compound	symmetry	case	method	remark	result
the aqueous equilibrium [Ga(H2O)6]³⁺ + C3H6NO2⁻ ⇌ [Ga(C3H7NO2)(OH)(H2O)4]²⁺ + H2O	-	ligand, in any protonation state: β-alaninate	ωB97M-V/SMD//B3LYP-D4 with 12 explicit outer waters plus a DLPNO-CCSD(T) correction found without them	the same calculation in ωB97M-V/SMD missed its lab check; the method's mean absolute error on like measurements is 2.3 log units	decadic logarithm of the complexation constant at 25 °C 9.2
dissociation of SbH2(SiH3)⁺ into SbH2⁺ and SiH3 in the gas phase	-	-	ωB97M-V//ωB97X-D3(BJ)	not checked against measurements	0 K dissociation energy 2.56 eV
gas-phase reaction Mo(CH2CHCH2)4 → Mo(CH2CHCH2)2(CH2CHCH) + CH3CHCH2	-	-	ωB97M(2)//PBE0-D3(BJ)	the same calculation in ωB97M-V missed its lab check on main-group barriers	activation enthalpy ΔH‡ at 298 K, one step 235.8 kJ/mol
gaseous SnH3(NHMe)⁻	-	doublet, anion of: trihydrido(methylamido)tin	ωB97X-D3(BJ)	the ion is at best metastable	zero-point energy 1.902 eV
reaction of adsorbed NH3 with adsorbed Br to give adsorbed NH2 and HBr on the Si-terminated hexagonal MoSi2(10-11) surface	-	-	rev-vdW-DF2	not checked against measurements; the surface itself rearranges	reaction energy with each species adsorbed separately 0.87 eV
adsorbed CF on the hydroxylated (-111) surface of monoclinic ZrO2, with 4.5 bridging OH groups per nm²	-	molecular adsorption, coverage 0.75 nm⁻²	ωB97M-V//r2SCAN+rVV10	not checked against measurements; at best metastable, as a reacted form is lower in r2SCAN+rVV10; a bond of the surface opens	E_slab+ads − E_slab − E_ads,free -1.47 eV
initially clean Si(100)-p(2×2) with buckled dimers after adsorption of 10.2 Cl atoms per nm²	-	reaction Cl(g) → Cl(surface), surface unit cell of 1.18 nm²	RPBE//r2SCAN+rVV10	r2SCAN+rVV10 missed its lab check on metals; a rebuilt layer, which a real surface needn't reach	mean reaction energy between zero coverage and this coverage -3.17 eV
Pt(001)/P4mm-PbTiO3(001)/Pt(001) junction in short circuit	-	17 cation planes thick, ending in PbO, fcc Pt strained to fit the film, single domain, with Ba in place of all the outermost cations at its top interface, at the top electrode	PBEsol with a finer k-mesh on r2SCAN+rVV10 geometries	the same calculation in r2SCAN+rVV10 missed its lab check; carriers spilled into the film in r2SCAN+rVV10, so barriers and fields reflect a pinned band edge, not the interface; an interface reacted; includes any change in the interface's bonding	change in electron Schottky barrier height on polarization reversal (P away from minus toward the electrode) 1.38 eV
the reaction chain-C6* → CCCCC* + C* on Mo(321)	-	chain-C6: a chain of bare carbon atoms	RPBE//rev-vdW-DF2	not checked against measurements	reaction energy with each species adsorbed separately -0.31 eV
amorphous Ga-Zn-O with Ga:Zn = 1:5	-	Zn atom (bonded to 4 O at 1.87 to 2.04 Å), no defects, quench #2	r2SCAN with semicore states	such values missed their lab check; a learned potential made the glass	electric quadrupole interaction constant C_Q(⁶⁷Zn) -19.7 MHz
the gas-phase dissociative electron attachment e⁻ + NFBr → NF + Br⁻	-	-	CCSD(T)//ωB97X-D3(BJ)	not checked against measurements	reaction threshold energy from thermochemistry at 0 K -1.85 eV
monoclinic hafnium(IV) oxide	P21/c	Mn substitutional on Hf, charge 0, spin 3/2, about C1 symmetry, nucleus: Hf with 7 O at 2.05 to 2.27 Å, 3.29 Å from the atom with the most spin	r2SCAN on HSE06 geometries	hardly checked against measurements for such a metal; the isotropic part lacks core polarization	A_iso(¹⁷⁷Hf) 4.79 MHz; ¹⁷⁷Hf anisotropic hyperfine parameter b (A∥ = a + 2b) 0.32 MHz
Cu2O(100) with 5.6 bridging OH per nm² (a model of copper's native oxide)	-	reaction O-H* + Ru(EtCp)(dmpd) → O-Ru(EtCp)* + Hdmpd (Ru(EtCp)(dmpd) = (2,4-dimethylpentadienyl)(ethylcyclopentadienyl)ruthenium), 1.43 nm² cell	r2SCAN+rVV10	this method missed its lab check on barriers; the saddle may be that of another motion	ΔE‡ relative to the separated reactants 0.00 eV
clean InP(110)	-	reaction Ga (adatom) + In (top layer) → Ga (top layer) + In (adatom) (an adatom's exchange into the top layer), 1.47 nm² cell	RPBE//r2SCAN+rVV10	not checked against measurements	reaction energy (ΔE_rxn) -0.47 eV; reaction energy to the product at the most stable site found -0.57 eV
amorphous Ga-Zn-O with Ga:Zn = 5:1	-	O vacancy holding one H (charge 0; as H on metal; the missing O was bonded to 2 Ga and 1 Zn; nearest metals Ga at 1.9 Å, Ga at 2.0 Å, Zn at 2.3 Å, Ga at 3.2 Å and Ga at 3.3 Å)	r²SCAN	not checked against measurements; a learned potential made the glass; it may ionize in a larger cell; this form is never the stable one in HSE06	square root of the second central moment of the full EPR spectrum due to In, Ga and H hyperfine interactions 191.3 mT; standard deviation of the full EPR spectrum due to In, Ga and H hyperfine splittings excluding the largest-contributing nucleus 3.2 mT; unpaired-spin participation ratio relative to the cell size (about 170 atoms) 0.018
gas-phase reaction SbMe2(NEtMe) → SbMe2 + NEtMe	-	-	PBE0-D3(BJ)	-	interatomic distance from antimony to the nitrogen atom of the leaving ligand in the reactant 2.038 angstrom; total bond order to the leaving ligand (Wiberg-Mayer analysis) 0.85; relaxed force constant of the breaking bond 243 N/m; q_Bader(leaving ligand) in the reactant -0.53 e; bond snapping energy (electronic, unrelaxed fragments) 230 kJ/mol
electron-attachment-induced cleavage of vapor-phase GeH2F into neutral GeHF and the atomic hydrogen anion	-	-	ωB97M-V//ωB97X-D3(BJ)	not checked against measurements	reaction threshold energy from thermochemistry at 0 K 1.00 eV
O vacancy filled by one H in amorphous In-Ga-Zn oxide, In:Ga:Zn atomic ratio 2:1:3	-	site-averaged	HSE06	a learned potential made the glass; not checked against measurements; in r2SCAN it would probably ionise first at some sites	lowest barrier for a single H hop between metal atoms, charge state +1 1.75 eV; Ea,min of the single hop from H on metal to hydroxyl, q = +1 1.29 eV
amorphous indium gallium zinc oxide with an atomic ratio of In:Ga:Zn = 1:2:1	-	O atom (bonded to 1 In, 1 Ga and 2 Zn; 3.28 Å from the defect) at interstitial H (charge -1; as H on metal; nearest metals Ga at 1.6 Å, Zn at 2.1 Å, Ga at 2.7 Å, Ga at 3.1 Å and Ga at 3.2 Å)	LAK on r2SCAN geometries	such values missed their lab check; a learned potential made the glass; usually not the lowest form at this charge; includes a lasting rearrangement of the glass; the sign means little, as η is near 1	C_Q(¹⁷O) -3.41 MHz
sixth intermediate in the aqueous cleavage of the Si-N bond of Si(NH2)2F-NHSiH3 (a cluster model of silicon nitride) by HF	-	6 further explicit waters, etchant at 1 mol/L, associative path; at this point: adduct	ωB97M-V/SMD//B3LYP-D4	-	Wiberg bond order (WBO) of the silicon–nitrogen bond to the leaving group 0.42; intrinsic atomic orbital (IAO) charge on the Si center 1.83 e; intrinsic atomic orbital (IAO) charge of the departing nitrogen -0.92 e; Wiberg bond index of the newly formed Si–O bond 0.60
[Cr(OH)2(H2O)2](aq)	-	square planar, quintet	ωB97M-V/SMD//B3LYP-D4 with 12 explicit outer waters	-	total charge on the outer waters from IAO population analysis -0.15 e
cleavage of the Ga–P bond by aqueous OH⁻ in the GaCl2(H2O)-PH2 cluster model of GaP	-	explicit solvation by 3 extra waters, 1 molar etchant, hydrolytic mechanism	LC-ωPBE-D3(BJ)/SMD//B3LYP-D4	this method missed its lab check; the change with temperature is unreliable; the metal has fewer neighbors than in many solids, so may react far more easily than its film; the metal may hold too few waters; ωB97M-V's barriers on metals are below measured ones	log₁₀(k_TST/s⁻¹) per bond (80 °C, [etchant] = 1 M) -3.7
gas-phase dissociation PH2Me → PH2 + CH3	-	-	PBE0-D3(BJ)//ωB97X-D3(BJ)	not checked against measurements	BDE(0 K) 2.96 eV
RuTi	Pm-3m	Mo solute, rich conditions defined by equilibrium with the elemental solids or by vacancy formation energies falling to zero, other intermetallic or compound phases disregarded	PBEsol on r2SCAN geometries	the same calculation in r2SCAN missed its lab check	activation energy for Ti-vacancy-mediated diffusion at equilibrium under Ru-rich conditions, referenced to the most stable site 5.22 eV; equilibrium activation energy for diffusion by the Ti vacancy mechanism, relative to its most stable site (Ti-rich limit) 9.31 eV
CF3CO adsorbed on Ir(111)	-	-	r2SCAN+rVV10//rev-vdW-DF2	the same calculation in rev-vdW-DF2 missed its lab check	formation energy ΔEf with respect to gaseous H2O, CH4, HF and H2 3.71 eV
bixbyite diindium trioxide	Ia-3	K substitutional on In, Wyckoff 8a site, 6-fold coordinated by O, mean neighbour distance 2.18 Å	r²SCAN	this charge state isn't settled	distance between K and its nearest neighbor O in the +3 charge state 2.41 angstrom; K dopant offset from the lattice site at q = +3 1.09 angstrom; distance between K and its nearest neighbor O in the +1 charge state 2.38 angstrom; K dopant offset from the lattice site at q = +1 0.93 angstrom; distance between K and its nearest neighbor O in the 0 charge state 2.51 angstrom; K dopant offset from the lattice site at q = 0 0.02 angstrom
the gas-phase insertion MoH2Cp2 + SiCl2 → MoH(SiHCl2)Cp2	-	-	PW6B95-D3(BJ)//ωB97X-D3(BJ)	the same calculation in ωB97M-V missed its lab check on transition metals' reaction enthalpies	H(products) − H(reactants) at 298 K -220.2 kJ/mol
dissociation of adsorbed PO into adsorbed O and P on the Ni-terminated δ-Ni2Si(100) surface (lattice parameters b < a < c)	-	-	harmonic transition-state theory on r2SCAN+rVV10//rev-vdW-DF2	the same calculation in rev-vdW-DF2 missed its lab check on barriers; the surface itself rearranges	lg(k_rev/s⁻¹) at 300 °C, site-normalised, unit coverages 6.7
surface reaction SiClF2_ads → SiF2_ads + Cl_ads on NiSi(111), Ni/Si termination	-	-	r2SCAN+rVV10//rev-vdW-DF2	not checked against measurements	reaction energy with each species adsorbed separately -0.53 eV
HgCd2	I4/mmm	r2SCAN lattice parameters and atomic positions	r2SCAN + Boltzmann transport with a constant relaxation time	this method missed its lab check on Hall coefficients for a constant mean free path; the mean Hall coefficient's sign depends on the scattering that is assumed	ordinary Hall effect (OHE) coefficient in a weak a-axis magnetic field at 295 K (negative for electrons) -0.239 ×10⁻¹⁰ m³/C; ordinary Hall coefficient R0 in the low-field limit (T = 295 K, H ∥ c, negative for electrons) -0.662 ×10⁻¹⁰ m³/C; 295 K ordinary Hall coeff. (low field, avg. over directions, − for electrons, + for holes) -0.380 ×10⁻¹⁰ m³/C
Pd2As	P-62m	r2SCAN structure	LAK + Boltzmann transport with a constant mean free path	the same calculation in r2SCAN missed its lab check	ordinary Hall effect (OHE) coefficient in a weak a-axis magnetic field at 295 K (negative for electrons) -0.273 ×10⁻¹⁰ m³/C; ordinary Hall coefficient R0 in the low-field limit (T = 295 K, H ∥ c, negative for electrons) -0.037 ×10⁻¹⁰ m³/C; 295 K ordinary Hall coeff. (low field, avg. over directions, − for electrons, + for holes) -0.195 ×10⁻¹⁰ m³/C
wurtzite-type AlN with magnesium substituted on 16.7% and silicon on 16.7% of the cation sites	-	(0001) monodomain film, in-plane biaxial strain -2%, a single quasi-random Al32Mg8Si8N48 configuration	r²SCAN	not checked against measurements	e33 1.04 C m⁻²; e31 -0.68 C m⁻²; e15 -0.44 C m⁻²; e31,f -0.96 C m⁻²